monoclinic Ba2TiO4 / DFT-r2SCAN / mean αL (100 K) 8.2 ppm/K / mean αL (200 K) 10.5 ppm/K / mean αL (300 K) 11.4 ppm/K / mean αL (400 K) 11.9 ppm/K / mean αL (500 K) 12.1 ppm/K / mean αL (700 K) 12.4 ppm/K
K2SrCr2O8 (R-3m), n-type conduction / r2SCAN with spin–orbit coupling / maximum power factor per unit relaxation time (PF/τ) at 300 K 13 ×10¹⁰ W/(m K² s) / maximum power factor per unit relaxation time (PF/τ) at 600 K 15 ×10¹⁰ W/(m K² s) / maximum power factor per unit relaxation time (PF/τ) at 900 K 14 ×10¹⁰ W/(m K² s)
CsCl-type RuSi (Pm-3m) / DFT-r2SCAN / SC transition temperature (mu star = 0.10) 0.00 K / SC transition temperature (mu star = 0.16) 0.00 K
ErSeI (Pmmn) / r2SCAN+rVV10 and r2SCAN / αe 2.00 / e⁻ polaron binding energy 43 meV / polaron-renormalized electron effective mass 0.90 m₀ / mean longitudinal optical phonon energy 21 meV
Ta4FeP (P4/mcc) / DFT-r2SCAN / phonon cutoff frequency 363 cm^-1 / ⟨ωph⟩ 173 cm^-1 / θD (from mean phonon frequency) 331 K / width of the widest forbidden frequency range between phonon bands 0 cm^-1 / ZPVE 32.1 meV/atom / specific heat at constant volume at 298 K 0.172 J/(g K)
Sr2ZrTiO6 (I4/m) / DFT-r2SCAN / energy above hull (E_hull) 14 meV/atom / energy of cohesion 6.61 eV per atom / crystallographic density Dx 5.28 g/cm3
Na3Bi (Fm-3m) / r2SCAN+rVV10 / first moment of the normalized sodium partial phonon density of states 131 cm^-1 / first moment of the normalized bismuth partial phonon density of states 55 cm^-1
SrSnSeS (Pmm2), holes / r2SCAN with spin–orbit coupling (remark: The undoped crystal's own electrons and holes change the coefficient by 10 μV/K or more up to 10¹⁸ per cm³ at 600 K and up to 10¹⁹ at 900 K, and the second set's often at heavier doping and lower temperature too. Those values hang on the gap, and on giving electrons and holes the same relaxation time. r2SCAN usually makes a gap too narrow. HSE06 gives these bands a gap of 0.47 eV) / S at carrier concentration 1e+18 cm⁻³ and T = 300 K 320 μV K⁻¹ / S at carrier concentration 1e+19 cm⁻³ and T = 300 K 152 μV K⁻¹ / S at carrier concentration 1e+20 cm⁻³ and T = 300 K 56 μV K⁻¹